| compound | space group | case | theory | remark | result |
|---|---|---|---|---|---|
| clean (110) surface of GaAs | - | reaction AsH3(g) → AsH2* + H* (dissociative adsorption; AsH2 goes to the Ga atom and H to the N atom) at two bonded surface atoms (bare Ga and bare N), surface supercell of 1.35 nm² | r2SCAN+rVV10 | - | R(As-Ga) in the transition-state geometry, new bond 2.91 angstrom; R(H-N) in the transition-state geometry, new bond 1.47 angstrom; d(As–H) at the TS (bond cleaved) 1.76 angstrom; ν$_{i}$(TS), lower bound 1167 1/cm |
| SiO$_{2}$/strained-Si$_{0.75}$Ge$_{0.25}$(110) (in-plane lattice constant of Si) | - | Si atom (bonded to 3 Si at 2.33 to 2.35 Å; 0.0 Å from the defect's centre; 0.5 Å into the Si0.75Ge0.25 from the interface) at a Si dangling bond (backed by three Si, a centre of the Pb family) (charge -1; 0.5 Å into the Si0.75Ge0.25 from the interface) in a stack | HSE06 | one small model of the interface | Si IAO charge (ground state) -0.33 e |
| initially unpassivated palladium (111) surface with chlorine adsorbed to an areal density of 15.3 atoms/nm² | - | cell area 0.79 nm² | r2SCAN+rVV10 | a rebuilt layer, which a real surface needn't reach; its electronic state is in doubt; r2SCAN+rVV10's magnetism here may be an artefact | average Bader charge before modification on lifted surface Pd bonded to 4 added Cl -0.04 e; mean q$_{Bader}$(Pd) after modification, lifted surface Pd bonded to 4 added Cl atoms 0.68 e |
| F-decorated N dangling bond with two Si neighbours near the interface of Si$_{3}$N$_{4}$ on the polar surfaces of GaN | - | 1.8 Å inside the a-Si$_{3}$N$_{4}$ layer, measured from interface 2 with the N-face (000-1) of GaN | HISS | one site in one model; a metastable level in HSE06; a lower structure may be missing; a nearby site is lower; a lower state of another sort isn't counted; the carrier is trapped on other atoms nearby; the same calculation in HSE06 missed its lab check | E(+1/0) − E$_{V}$, with E$_{V}$ of GaN 1.45 eV |
| non-crystalline In-Ga oxide of metal composition In:Ga = 3:1 | - | O atom (bonded to 2 In and 1 Ga; 3.75 Å from the defect) at interstitial H (charge -1; as H on metal; nearest metals Ga at 1.6 Å, Ga at 2.9 Å, In at 2.9 Å, In at 3.0 Å and Ga at 3.2 Å) | r2SCAN | not checked against measurements; a learned potential made the glass; usually not the lowest form at this charge; without the cell's charged background, about 0.2 eV higher per unit of positive charge; with the core hole its sign may differ | initial-state chemical shift of the O 1s binding energy from its mean in the defect-free film -0.09 eV; change in the atom's initial-state O 1s binding energy on introducing the defect 0.00 eV |
| c-Ge (Fd-3m) at a substitutional Zn doping level of 3.4×10²⁰ cm⁻³ (atomic fraction 0.781%) | - | periodic neutral impurities, r2SCAN lattice of the undoped host, spin-orbit coupling neglected, conduction band minimum taken at the L point | r2SCAN | not checked against measurements; the mass is rough, as the band is strongly mixed | folding-corrected band slope dE/dk at the Fermi surface relative to the undoped band's 0.95 |
| rutile GeO2 | P42/mnm | interstitial Ti | DD-RSH-CAM | a lower state may be missing; a further charge may be stable; this method missed its lab check | highest stable charge state 4 e; q$_{min}$ (lowest stable charge state) 0.00 e |
| MoBr adsorbed on Si-terminated Mo3Si(110) precovered with 8.9 O per nm² | - | 1.35 nm² cell | rev-vdW-DF2 | this method missed its lab check on clean surfaces; the surface itself rearranges; the layer rearranges into a lower form than its reference | E$_{f}$ [reference phases: Mo(s), HBr(g), H$_{2}$(g)] -0.74 eV; change in adsorbate binding energy from the clean surface (positive = weakened, negative = strengthened) 0.18 eV |